Computed values

Crystal, Space group, Theory, Photon energy hν at the 1 per micron onset of direct absorption [eV], Calculated absorption onset energy minus bandgap [eV], Photon energy hν at the 10 per micron onset of direct absorption [eV], α_dir(589 nm) [per μm], Maximum theoretical PV efficiency for a 0.5-micrometer-thick absorber (direct absorption only) [%]
RbEuCr2O8 (rubidium europium chromium oxide), "C2/m, #12", r2SCAN shifted to the HSE06 gap, 3.39, 0.04, 3.93, 0.00, 1.5
Bi7ScTi6O24 (bismuth scandium titanium oxide), "P1, #1", r2SCAN shifted to the HSE06 gap, 4.20, 0.62, 4.57, 0.00, 0.0
La2MgTiO6 (lanthanum magnesium titanium oxide), "C2/m, #12", r2SCAN shifted to the HSE06 gap, 5.06, 0.09, 5.19, 0.00, 0.0
alpha-PbNiSe2O6, -, r2SCAN+U shifted to the HSE06 gap, 4.77, 0.24, 5.10, 0.00, 0.0
Na2LiPuCl6 (sodium lithium plutonium chloride), "R3, #146", r2SCAN+rVV10 shifted to the HSE06 gap, 6.03, 2.33, 6.28, 0.00, 0.1
K3MgCl5 (potassium magnesium chloride), "I4/mcm, #140", r2SCAN+rVV10 shifted to the HSE06 gap, 6.04, 0.24, 7.50, 0.00, 0.0
C12H10Hg, "P2_1/c, #14", r2SCAN+rVV10 shifted to the HSE06 gap, 4.90, 0.19, 4.96, 0.00, 0.0
C3H5F5O2S, "P2_1/c, #14", r2SCAN+rVV10 shifted to the HSE06 gap, 6.48, 0.05, 8.34, 0.00, 0.0